DFT results

InAu2ZnGa (P3m1) / BEEF-vdW / calculated band gap 0.0 eV
Cu2HgSnTe4 (I-42m) / SOGGA / volume 29 Å³/atom
anti-CdI2-type OTi2 (P-3m1, trigonal), sheared by +4.5% between the [11-20] and [1-100] axes / PET-OMat-S (machine-learned potential) / lowest optical phonon at the zone centre (negative if imaginary) 141.7 cm⁻¹
AgCu2S4Si (I-42m, tetragonal) / TM / density of states within about 0.2 eV of the Fermi level 0.771 states/eV per atom
CaCdRuZn3 (R3m) / r2SCAN+D3(BJ) / volume 17 Å³/atom
Sr2Sb5As (Cm) / r²SCAN / formation energy -0.6 eV/atom
rhombohedral AlLaO3 (R-3c, rhombohedral), +1.6% axial strain in the [0001] direction / rSCAN / calculated band gap 4.3 eV; vs experiment: unstrained AlLaO3 (perovskite, R-3c): band gap = 5.6 eV
Ba2Cl2La2OS3 (Pm, monoclinic) / GGA-PBEsol (remark: without LO-TO splitting) / highest zone-center phonon frequency 375 cm-1